Simulation summary

PBEsol gives ordered Ge0.3Si0.7 (#160) a frequency of the lowest Γ-point optical mode (negative values denote imaginary frequencies) of 60.68 cm^-1.
Tersoff (force field) gives ordered Si0.5Ge0.5 (#156) ((0001)-plane biaxial strain: +1.5%) a frequency of the lowest Γ-point optical mode (negative values denote imaginary frequencies) of 69.73 cm^-1.
r2SCAN gives WC-type NbN a frequency of the lowest Γ-point optical mode (negative values denote imaginary frequencies) of 520.3 cm^-1.
MACE-MPA-0 (machine-learned potential) gives TaAu (#67) a frequency of the lowest Γ-point optical mode (negative values denote imaginary frequencies) of 27.79 cm^-1.
PBEsol gives KIF6 (R-3) a frequency of the lowest Γ-point optical mode (negative values denote imaginary frequencies) of -41.51 cm^-1, a one-third of the trace of the high-frequency dielectric tensor of 2.379, a zero-frequency electronic refractive index (directional average) of 1.542 and a linear birefringence (e-ray index minus o-ray index) of 0.031.
MACE-MPA-0 (machine-learned potential) gives RuPd5 (P-62m) (+3% uniaxial strain along [11-20], other dimensions held) a frequency of the lowest Γ-point optical mode (negative values denote imaginary frequencies) of 69.67 cm^-1.
PET-OMAD-S (machine-learned potential) gives BaMgAg2V2O8 (P-3) (+0.75% uniaxial strain along [1-100]) a frequency of the lowest Γ-point optical mode (negative values denote imaginary frequencies) of 22.78 cm^-1.
PET-OMAD-S (machine-learned potential) predicts that Pb3Se4 (#12) (constrained to the Sn3Se4 lattice) has a frequency of the lowest Γ-point optical mode (negative values denote imaginary frequencies) of 42.09 cm^-1.
HSE06 predicts that WNi3In2 (#123) has a frequency of the lowest Γ-point optical mode (negative values denote imaginary frequencies) of 84.54 cm^-1.
r2SCAN gives Ba3Sr4O7 (Immm) (-3.6% uniaxial strain along [001]) a frequency of the lowest Γ-point optical mode (negative values denote imaginary frequencies) of 48.99 cm^-1, a one-third of the trace of the high-frequency dielectric tensor of 3.716 and a zero-frequency electronic refractive index (directional average) of 1.928.
PBEsol predicts that ordered LiMg0.5Cd0.5P (#115) has a frequency of the lowest Γ-point optical mode (negative values denote imaginary frequencies) of 109.0 cm^-1, a mean phonon thermal conductivity κph at a temperature of 300 K of 3.912 W/m-K, an in-plane (⊥ c) lattice thermal conductivity at 300 K of 4.187 W/m-K, a κph ∥ c at 300 K of 3.362 W/m-K and an average κL at 300 K (isotopically pure) of 3.980 W/m-K.
HSE06 predicts that TaV3Ge2C2 (P3m1) has a frequency of the lowest Γ-point optical mode (negative values denote imaginary frequencies) of 106.3 cm^-1.